{"compound": "W diffusion along the coincidence interface of Ru(0001) with N-terminated TiN(111)", "system": "matched at 16:13 surface cells, rotated by 13.9°, TiN strained by 0.3% and 0.3%", "method": "DFT (PBEsol)", "remark": "the same calculation in r2SCAN missed its lab check; an idealized interface", "ΔE_sub of W relative to the most stable W state there [eV]": 0.00, "relative stability of the W_Ru–V_Ru pair (energy above the most stable W state there) [eV]": 1.07}